| Formula | Space group | Case | Theory | Remark | Result |
|---|---|---|---|---|---|
| cubic double perovskite Ba2CaMoO6 | - | (111) slab, top layer half a layer of Ca, then Ba | r²SCAN | - | tensile surface stress averaged over directions 0.8 N/m |
| CaPt2 | P63/mmc | Sn in dilute solid solution | r²SCAN | it replaces Pt | heat of solution at saturation 0.36 eV; change of volume 7.2 Å³ per solute atom |